Simulation summary

Formula  Symmetry  Case  Functional  Remark  Result
cementite-type Pd$_3$P  -  r²SCAN geometry, c < a < b setting  r2SCAN + Boltzmann transport with a constant mean free path  not checked against measurements  transverse orbital magnetoresistance Δρ/ρ at Bλ = 100 T nm (averaged over three axes) 2.1 %; transverse orbital magnetoresistance Δρ/ρ at Bλ = 1000 T nm (averaged over three axes) 47 %; longitudinal orbital MR (three-axis average, field × mean free path = 100 T nm) 1.1 %; longitudinal orbital MR (three-axis average, field × mean free path = 1000 T nm) 20 %
amorphous InGaZnO_x (In/Ga/Zn molar ratio 1/1/2)  -  O atom (bonded to 1 Ga and 2 Zn; 2.90 Å from the defect) at an O vacancy holding one H (charge -1; as H on metal; the missing O was bonded to 2 In and 2 Zn; nearest metals Zn at 1.6 Å, In at 1.9 Å, Zn at 2.3 Å, In at 2.8 Å and Zn at 3.5 Å)  r2SCAN  such values missed their lab check; a learned potential made the glass; metals trap two of the electrons, and in HSE06 such forms are almost never as stable as charge +1  ¹⁷O quadrupolar coupling constant C_Q 4.59 MHz; η (EFG) 0.54
α-quartz SiO$_2$(0001) with 9.7 geminal silanols per nm², following Cl-for-OH substitution at 9.7 per nm²  -  surface unit cell of 1.44 nm²  r2SCAN+rVV10  a rebuilt layer, which a real surface needn't reach; from a provisional projection  pre-modification mean ICOHP of the back bonds to O that survive, at surface Si that becomes bonded to 2 added Cl -8.94 eV; final-state average ICOHP of the unbroken back bonds to O of surface Si atoms having 2 added Cl neighbours -8.62 eV
InGaZnO4  P2/m  vacancy of Zn, Ga and Zn ordered in rows, charge +1, spin 1/2, about C1 symmetry, nucleus: O with 1 O at 1.32 Å and 1 In at 2.37 Å, part of the defect and with the most spin  PBEsol on HSE06 geometries  the state is in doubt  a$_{iso}$(¹⁷O) -29.9 MHz; ¹⁷O anisotropic hfi parameter (A∥ − a)/2 -80.2 MHz; C$_Q$(¹⁷O) 16.3 MHz; spin density integrated over the atom's Voronoi cell 0.480 electrons
the reaction Mo(CH2CHCH2)Cp(CO)2* → MoCp(CO)2* + CH2CHCH2* on Mo(110) precovered with 1.7 CH2CHCH2 per nm²  -  1.75 nm² cell  harmonic transition-state theory on RPBE//rev-vdW-DF2  may be too fast, as any rise to the separated fragments isn't counted  base-10 logarithm of the reaction probability per incident gas molecule at 300 °C, if not blocked by the layer 0.0
isolated Sc⁰–Au⁰ atom pair  -  lowest state identified, atoms colliding head-on, vs. initial relative kinetic energy  scalar-relativistic Hartree-Fock  not checked against measurements  distance of closest approach at 1 eV 2.052 Å; distance of closest approach at 3 eV 1.926 Å; distance of closest approach at 10 eV 1.667 Å; distance of closest approach at 30 eV 1.393 Å; distance of closest approach at 100 eV 1.104 Å; distance of closest approach at 300 eV 0.866 Å
gas-phase reaction HfCp2Cl2 + cyclo[NHSiH2NHSiH2] → Hf(cyclo[NSiH2NHSiH2])CpCl2 + CpH  -  second reactant: a molecular model of a silazane ring of two Si; surface modeled: silicon nitride  ωB97M-V//ωB97X-D3(BJ)  -  Eckart tunneling correction factor for the highest transition state at 100 °C 2.8; Eckart tunneling correction factor for the highest transition state at 200 °C 1.8; Eckart tunneling correction factor for the highest transition state at 300 °C 1.5; Eckart tunneling correction factor for the highest transition state at 400 °C 1.3
reaction MoF$_5$(g) + e⁻ → MoF$_4$⁻(g) + F(g)  -  -  CCSD(T)//ωB97X-D3(BJ)  not checked against measurements; some of this molecule's thresholds have a large triples correction  reaction threshold energy from thermochemistry at 0 K 1.47 eV